When the gas-phase dissociation CoEt(CO)4⁻ (rearranged) → CoEt(CO)3⁻ (rearranged) + CO is calculated with ωB97M-V//ωB97X-D3(BJ) (remark: not checked against measurements; the double hybrid and the other functionals disagree), the dissociation energy at 0 K is 0.65 eV.
We ran r²SCAN molecular dynamics on the recoil ejection of MoCl from the surface of single-layer MoS₂ in which S has been replaced by Cl at a density of 2.9 per square nanometre (outward-normal kick to the whole MoCl group incl. shared ligands, 4 Mo-S, 1 Mo-Cl and 2 Cl-Mo bonds to the surface, Mo 1.90 Å below the highest atom, 1.40 nm² cell, 0 K, one trajectory, 14.76 eV recoil, departing fragment = kicked atoms plus ligands that stayed on them, minus any that broke away) and found that its kinetic energy of the departing fragment along the normal (at 125.67 fs) is 2.53 eV, its kinetic energy of the departing fragment along the normal (at 151.87 fs) is 1.87 eV, its kinetic energy of the departing fragment along the normal (at 183.35 fs) is 1.26 eV, its kinetic energy of the departing fragment along the normal (at 230.36 fs) is 0.41 eV, its kinetic energy of the departing fragment along the normal (at 287.92 fs) is 0.60 eV and its kinetic energy of the departing fragment along the normal (at 351.61 fs) is 0.42 eV.
We ran r²SCAN on HSE06 geometries on Si substituting for Zr neighboring Si substituting for Zr in monoclinic ZrO₂ (charge +1, spin 1/2, about C1 symmetry, nucleus: Zr with 7 O at 2.05 to 2.26 Å, 2.21 Å from the atom with the most spin) (remark: the isotropic part lacks core polarization; in a test radical the isotropic part was over 25% off the all-electron value) and found that its axial ⁹¹Zr hyperfine coupling b (A∥ = a + 2b) is 0.69 MHz.
When F₂ on fluorinated rutile TiO₂(110) (5.2 terminal F and 5.2 bridging F per nm²) (coverage 0.87 per nm², reacted: split into 2 × F (on Ti), 1 F-F bond opened) is calculated with rev-vdW-DF2//r²SCAN+rVV10 (remark: not checked against measurements; depends on the slab's thickness; the surface is metastable, as it has a lower form; other products may be lower), the reactive adsorption energy from the gas (negative if exothermic) is -1.76 eV.
We ran transition-state theory with Eckart tunneling on PW6B95-D3(BJ)//ωB97X-D3(BJ) on the gas-phase protolysis SiHI2NH2 + NH3 → SiI2(NH2)2 + H2 (remark: the same calculation in ωB97M-V missed its lab check on rates) and found that its log10 of the rate constant in cm³ molecule⁻¹ s⁻¹ (100 °C, high-pressure limit) is -31.3, its log10 of the rate constant in cm³ molecule⁻¹ s⁻¹ (200 °C, high-pressure limit) is -27.9, its log10 of the rate constant in cm³ molecule⁻¹ s⁻¹ (300 °C, high-pressure limit) is -25.6 and its log10 of the rate constant in cm³ molecule⁻¹ s⁻¹ (400 °C, high-pressure limit) is -23.9.
We ran RPBE//rev-vdW-DF2 on the reaction Mo((CH3)3CN)2Cl2* → Mo((CH3)3CN)Cl2* + (CH3)3CN* on Mo(110) precovered with 9.1 CO per nm² (A = 1.75 nm²) (remark: the barrier may be far too high, as the path may not begin at the reactant's lowest pose; the surface itself rearranges; the layer rearranges into a higher form than its reference, and a lower one may exist; any barrier to entering the layer is left out; only an estimate, as no saddle converged) and found that its energy of the transition state relative to the gas-phase reactant is 3.21 eV.
We ran RPBE//rev-vdW-DF2 on the reaction 5 TiCpCl3(g) + 63/2 SiH2I2(g) → Ti5Si3(s) + 5 CpH(g) + 21 SiHI3(g) + 15/2 SiCl2(g) + 37/2 H2(g) (remark: this method missed its lab check, putting depositions too far uphill) and found that its electronic reaction energy is 16.06 eV, its reaction free energy with each gas at 1 bar (200 °C) is 6.92 eV, its reaction free energy with each gas at 1 bar (300 °C) is 5.20 eV and its reaction free energy with each gas at 1 bar (400 °C) is 3.43 eV.
When P on N's site in wurtzite AlN (P63mc) (net spin 1 μB at charge +1 and 0 μB at charge 0) is calculated with r²SCAN + one-dimensional multiphonon theory with HSE06 coupling (remark: from an extrapolated curve; near or past the s-wave limit, so it only shows fast capture; depends on where the coupling is taken; such values missed their lab check badly, and real capture can be far faster), the direct multiphonon capture cross-section at 300 K (hole capture at charge 0) is 2.9e-14 cm².
We ran rev-vdW-DF2//r²SCAN+rVV10 on the removal of one surface atom as Ag(g) on initially bare Ag(111), after adsorbing 1.2 O per nm² (0.86 nm² cell) (remark: not checked against measurements; an upper bound) and found that its removal energy (at the easiest site found, with any ligands taken from the surface) is 3.32 eV.
We ran r²SCAN ΔSCF on r²SCAN+rVV10 geometries on a Ga atom (bonded to 3 Cl, and to Co of the surface) of intact adsorbed GaCl3 on adsorbate-free (111) surface of CoSi₂ with Si/Co/Si as its top three atomic layers (surface coverage 0.91 nm⁻²) (remark: its lab check passed, but had no case like this; partly dissociated, with a bond stretched by over 18%; its calibration, in a metal, may not carry over; at best metastable, as a reacted form is lower) and found that its core-level Ga 2p3/2 binding energy (from the Fermi level, calibrated to one measured line) is 1117.47 eV.
When the elementary step CH₃OH* → CH₃O* + H* on CH₂CHCHCH₂-covered Ru(0001) with 2.0 preadsorbed CH₂CHCHCH₂ per nm² (A = 1.02 nm²) is calculated with RPBE//rev-vdW-DF2 (remark: the reactant is unbound in this method, so this means little), the activation barrier from the adsorbed reactant is 0.68 eV.
We ran r²SCAN+rVV10 on rev-vdW-DF2 geometries on an ordered monolayer of the alkene C13H24 (Si-H* + R-CH=CH2 → Si-CH2CH2R*, R = undec-10-enyl) on H-capped Si(111) (every first-layer Si bearing a single H) (3.91 molecules/nm², 2 per cell) (remark: not checked against measurements) and found that its reaction energy per molecule (from the uncoated surface and the gas, negative if favourable) is -2.33 eV.
When Ir diffusing by the vacancy mechanism in Hf (P6₃/mmc) (substitutional on the Hf site, paired with V_Hf) is calculated with optB86b-vdW on r²SCAN geometries (remark: not checked against measurements), the migration barrier (within the (001) plane) is 0.93 eV, the upper bound on the migration barrier (in all three dimensions) is 1.00 eV, the top of the highest hop in which the guest moves (above the lowest guest-vacancy pair) is 0.93 eV and the solute-vacancy binding energy (positive if they attract) is 0.17 eV.
We ran r²SCAN on HSE06 geometries on Pd on Hf's site in monoclinic HfO2 (P21/c) (charge +1, spin 1/2, about C1 symmetry, nucleus: O with 1 Pd at 2.01 Å and 2 Hf at 2.32 to 2.33 Å, with the most spin) and found that its quadrupole coupling eQVzz/h of ¹⁷O is -9.60 MHz and its net spin on the atom (in its Voronoi cell) is 0.734 electrons.
We ran TASK on r²SCAN geometries on heavily doped GaAs (F-43m) with 1.56% substitution of Ga by Sc ([Sc] = 3.4×10²⁰ cm⁻³) (neutral dopants arranged periodically, fixed undoped r2SCAN cell, without spin-orbit interaction) (remark: not checked against measurements) and found that its mean energy of the lowest Sc d level in the conduction band (above the valence band edge) is 2.30 eV, its bottom of the lowest Sc d level in the conduction band (above the valence band edge) is 2.15 eV, its top of the lowest Sc d level in the conduction band (above the valence band edge) is 2.41 eV, its filling of the lowest Sc d level in the conduction band is 0.0 % and its share on Sc of the lowest Sc d level in the conduction band is 59 %.
When the reaction Zn-O + H2 → Zn-H + H-O of one molecule with one Zn-O bond in Zn₂SiO₄ (amorphous) (for cleavage of one typical Zn–O bond of length 2.07 Å, Zn center bound to 5 O, departing O bound to 1 Si and 3 Zn, angles at O of 96°, 117° and 121° to the bond) is calculated with r²SCAN+rVV10 (remark: a learned potential made the glass; reducing the cations instead may be far more favourable; a higher saddle may lie on the way), the zero-point correction to the transition-state energy (relative to the free gas and the empty glass) is 0.20 eV.